Simulation summary

yttrium triiodide (YI₃) [R3̄c] was studied in DFT (r2SCAN), where its ΔH_f equals -1.58 eV/atom. Measurements on YI3 (R-3) find a formation enthalpy of -598 kJ/mol (298 K).
The (101̄3) surface of Li₈Sb (lithium antimonide) [P3̄m1] was studied in DFT (r2SCAN), where its electron work function equals 2.65 eV.
Within r²SCAN, at 300 K with vibrations, the Hf-Ti-W-Al compound Hf₂TiWAl₃ [P6mm] is found to have a V(300 K) from r2SCAN with phonon contributions of 17.22 Å^3/atom.
rhenium triboride (ReB₃) [P3̄m1] was studied in Meep, on r²SCAN, where its WGP extinction ratio at 193 nm equals 29.3 dB and its TM transmittance of the wire-grid polarizer at 193 nm equals 28 %.
Ba2SrC6F5 [P-6m2] was studied in DFT (r2SCAN), where its net magnetization equals 0.00 Bohr magnetons per atom.
Within DFT (r2SCAN), Si₂O₃Cl₂ [I2₁3] is found to have a mass density of 1.87 g/cm^3 and a cohesion energy of 5.37 eV/atom.
LuCuZn₂Te₄ (lutetium copper zinc telluride) [R3m] was studied in r²SCAN+rVV10, where its hole effective mass in the heaviest direction equals 1.21 m_0, its splitting between the top two valence bands at the VBM equals 0.12 eV, its smallest separation ΔE_min to the next band for near-edge hole states equals 0.04 eV and its energy separation between the VBM and the opposite-spin valence band edge equals 0.00 eV.
Within r²SCAN+rVV10, the (101) surface of Sc₂Ni₂SnTe (scandium nickel tin telluride) [P4̄m2] (nonmagnetic calculation) (remark: may be polar) is found to have a surface formation energy of 1.67 J/m².
Na₃Sc₃Zr₂O₆N₂ [R3̄m] was studied in r²SCAN+rVV10, where its bulk modulus B_0 equals 137 GPa.
Within r²SCAN+rVV10, the (001) surface of K₅Ge₂Se₅ [P1̄] is found to have a valence band maximum below the vacuum level of 3.81 eV.
Within hybrid DFT (HSE06), LaAc₂BiThO₄Te [P4/nmm] is found to have a calculated VBM–CBM gap of 1.04 eV.
Within DFT (PBEsol), ScHfInN (scandium hafnium indium nitride) [P3̄m1] is found to have a mass density of 8.82 g/cm^3 and a density of states at the Fermi level of 0.54 per eV per atom.